Calculated properties

Crystal; Space group; Theory; Remark; Result; experiment
hexagonal Hf3GeB5; P-6m2, hexagonal; GGA-PBE; -; bulk modulus 201 GPa; -
TlInS2; I4/mcm; HSEsol; -; energy of formation -0.6 eV per atom; -
cubic K2TlBi; Fm-3m, cubic; HSE; -; calculated band gap 0.8 eV; -
orthorhombic Ni4SiAs; Pmn2_1, orthorhombic; r²SCAN; -; "density 7.99 g/cm³; cohesive energy 4.71 eV/atom; states at Fermi level 0.52 per eV per atom"; -
rhombohedral CsV(CO3)2; R-3, rhombohedral; r²SCAN; -; calculated least direct gap 0.91 eV; -
orthorhombic TaMoN2; Pmmn, orthorhombic; r²SCAN; -; bulk modulus 347 GPa; -
cubic Rb8Mn4F19; Pm-3m, cubic; HSE; -; calculated band gap 3.0 eV; -
orthorhombic Cs3SrF5; Amm2, orthorhombic; r²SCAN; -; net moment 0.0 μB per atom; -
hexagonal Zr2NiAl3; P6_3/mmc, hexagonal; r²SCAN; -; "density 5.38 g/cm³; energy above competing phases 9 meV/atom; cohesive energy 5.10 eV/atom; states at Fermi level 0.60 per eV per atom"; -
K2NiBr6; Fm-3m; r2SCAN+rVV10; -; net moment 0.0 μB per atom; -
Mo3B2; Cmmm; r²SCAN; -; "density 9.02 g/cm³; cohesive energy 6.25 eV/atom; states at Fermi level 0.46 per eV per atom"; Mo3B2 (tetragonal, P4/mbm): density 9.07 g/cm³ (theoretical density)
rhombohedral HgPtF6; R-3, rhombohedral; r2SCAN+rVV10; -; calculated band gap 2.4 eV; -
triclinic Li2NiW2O8; P-1, triclinic; r2SCAN+U; -; calculated least direct gap 3.75 eV; -
alpha-Zr2N2S; -; r²SCAN; -; bulk modulus 168 GPa; -
cubic K2TeO4; Fd-3m, cubic; HSE; -; calculated least direct gap 4.68 eV; -
monoclinic Ba2YMoO6; C2/m, monoclinic; r2SCAN+U; -; energy of formation -3.1 eV per atom; -
Cs2TlBiCl6; P21/c; r2SCAN+rVV10; -; net moment 0.0 μB per atom; -
monoclinic GaOs2O6; P2_1/c, monoclinic; r²SCAN; -; volume 10 Å³ per atom; -
orthorhombic Hf3Ni4Si4; Immm, orthorhombic; r²SCAN; -; "density 9.63 g/cm³; energy above competing phases -24 meV/atom; cohesive energy 6.00 eV/atom; states at Fermi level 0.22 per eV per atom"; -
Ni9Ga; P4/m; GGA-PBE; -; volume 11 Å³ per atom; -
orthorhombic CuGe4P3; P222_1, orthorhombic; r²SCAN; -; volume 20 Å³ per atom; -
Ta4MnFe3; P4/mmm; r²SCAN; -; "largest atomic moment 1.59 μB; magnetisation 0.30 T; size of the spin polarisation at Fermi level 64 %; lead of parallel spins over the best other order 10 meV per magnetic atom"; -
tetragonal U3HfN4; I4/mmm, tetragonal; r²SCAN; the magnetic order is undecided; net moment 0.5 μB per atom; -
tetragonal ZnGeAs2; P-4m2, tetragonal; rev-vdW-DF2; -; "density 5.19 g/cm³; energy above competing phases 23 meV/atom"; ZnGeAs2 (chalcopyrite, I-42d): density 5.32 g/cm³